First-principles data

* HfO2 [P42/nmc]: PBEsol relative permittivity ε_r (electronic contribution, averaged over directions) 5.133; vs measured: HfO2 (phase not stated): electronic permittivity = 4 (from refractive index squared)
* HfNiSi [F-43m], at 8 GPa: PBE (remark: doubtful) relative permittivity ε_r (electronic contribution, averaged over directions) 19.36, orientationally averaged refractive index in the long-wavelength limit 4.401
* rocksalt strontium telluride, -1% axial strain in the [111] direction: PBE relative permittivity ε_r (electronic contribution, averaged over directions) 5.955, orientationally averaged refractive index in the long-wavelength limit 2.440, birefringence Δn (n_e − n_o) -0.005; vs measured: unstrained SrTe (Fm-3m): refractive index = 2.408 (at 589 nm)
* MgZn3O4 [Pmm2], -3% biaxial strain in the (001) plane: PBEsol (remark: doubtful) relative permittivity ε_r (electronic contribution, averaged over directions) 4.477, orientationally averaged refractive index in the long-wavelength limit 2.116
* CdZnS2 [P3m1], +1.5% uniaxial strain along [1-100], other dimensions held: PBE (remark: doubtful) relative permittivity ε_r (electronic contribution, averaged over directions) 6.051, orientationally averaged refractive index in the long-wavelength limit 2.460
* orthorhombic ordered Ta₀.₅Nb₀.₅N [Imm2, no. 44]: PBEsol (remark: doubtful) relative permittivity ε_r (electronic contribution, averaged over directions) 22.25, orientationally averaged refractive index in the long-wavelength limit 4.717
* α-cesium chloride: PBE relative permittivity ε_r (electronic contribution, averaged over directions) 2.740; vs measured: electronic permittivity = 2.62 (square of refractive index)
* zincblende zinc telluride, biaxial ε_∥ = +2%, (001) plane: PBE (remark: doubtful) relative permittivity ε_r (electronic contribution, averaged over directions) 9.289, orientationally averaged refractive index in the long-wavelength limit 3.048; vs measured: unstrained ZnTe (cubic, F-43m): electronic permittivity = 7.3 (300 K); unstrained ZnTe (zincblende, F-43m): refractive index = 2.7 (300 K)
* tetragonal Ba₂CaMoO₆ [I4/m, no. 87]: PBE+U relative permittivity ε_r (electronic contribution, averaged over directions) 4.755, orientationally averaged refractive index in the long-wavelength limit 2.181, birefringence Δn (n_e − n_o) 0.013
* orthorhombic ordered Ga₀.₂₅Sc₀.₇₅N [Pmm2, no. 25]: PBE (remark: doubtful) relative permittivity ε_r (electronic contribution, averaged over directions) 7.579, orientationally averaged refractive index in the long-wavelength limit 2.753
* alpha-lithium nitride, (101̄0) in-plane biaxial strain of +3%, no out-of-plane cell relaxation: PBE (remark: doubtful) relative permittivity ε_r (electronic contribution, averaged over directions) 5.950
* Zn2Cl3Br [P3m1]: PBE+D3 relative permittivity ε_r (electronic contribution, averaged over directions) 3.841